DFT results

compound	space group	case	method	remark	result	measured
monoclinic La2BiAlO6	C2/m	-	LDA	-	CBM effective mass 1.16 m₀	-
Sn2PtSSe5	-	ultrathin sheet, biaxial in-plane strain ε = +3%	PBE	-	computed direct band gap 1.400 eV	-
tetragonal Ba2BiNbO6	P4/mmm	-	PW91	-	density of states within about 0.2 eV of the Fermi energy 0.108 states/eV per atom	-
monoclinic NiFe	C2/m	under uniaxial strain of -1.5% in the [010] direction	PBE	-	lattice parameter along the a axis 9.383 Å; lattice constant b 2.471 Å; c-axis lattice parameter 4.406 Å; D_calc 8.431 g/cm3; ⟨d_NN⟩ 2.471 Å; minimum first-shell distance around Fe 2.471 Å	unstrained NiFe (tetrataenite, P4/mmm): density = 8.28 g/cm³
ZrS2	-	ultrathin sheet, biaxial in-plane strain ε = +1.5%	r²SCAN	without LO-TO splitting	highest Γ-point phonon frequency 338 cm⁻¹	-
monoclinic Rb4Pd3Ni3S8	C2	biaxially strained by +1% in the (001) plane	r²SCAN+rVV10	-	computed energy gap 1.1 eV	-
monoclinic Cs4SnTeS3	Cm	Cm configuration, 50% heteroatomic pairs	PW91	doubtful: it includes the strain energy of another functional's geometry	E − E(R3m ordering) 0.046 meV atom⁻¹	-
Zr6TiGeO16	C2	-	PBE	-	V/N 11 Å^3/atom	-
Ga4AlP5	R3m	+4.5% shear strain between [11-20] and [1-100]	GFN1-xTB (tight binding)	-	E(ε) − E(0) 5.974 meV atom⁻¹; τ_shear 1.913 GPa	-
monoclinic ordered Mg0.375Zn0.625S0.125Se0.875	Pm	biaxially strained by +1.5% in the (010) plane	PBE	-	lattice parameter along the a axis 8.327 Å; lattice constant b 4.053 Å; c-axis lattice parameter 12.47 Å; D_calc 4.119 g/cm3; ⟨d_NN⟩ 2.490 Å; minimum first-shell distance around Se 2.491 Å	-
tetragonal CaPbTe2	P4/mmm	biaxially strained by +1.6% in the (001) plane	PBE0@PBE	-	computed direct band gap 2.060 eV	-
hexagonal InB2As3	P-6m2	-	PBE+D3(BJ)	-	V/N 18 Å^3/atom	-
tetragonal ordered Ti0.5Zr0.5GeO4	I-4m2	-	PBEsol	-	formation energy per atom -2.5 eV atom⁻¹	-
CoCuInSb	Pmn21	+2.4% biaxial strain in the (001) plane, other dimensions held	PET-OMat-S (machine-learned potential)	-	E(ε) − E(0) 11.77 meV atom⁻¹; direction-averaged in-plane stress σ_ip (positive for tension) 4.176 GPa	-
ReTe2	-	ultrathin sheet	PBEsol	-	lowest Γ-point phonon frequency excluding acoustic modes (imaginary reported as negative) 125.4 cm⁻¹	-
cubic RuNiSi	F-43m	-	PBE	-	D_calc 7.442 g/cm3; ⟨d_NN⟩ 2.388 Å; lattice parameter along the a axis 5.514 Å; average nearest-neighbor distance at the 4-coordinate Ru site 2.388 Å	-